First-principles data

Within r2SCAN, O on Ge's site in diamond-cubic Ge [Fd-3m] (at the measured lattice, charge -1, C2v symmetry, atom: the defect's O, with 2 Ge as neighbours) is found to have a ∠(Ge–O–Ge) of 146 °.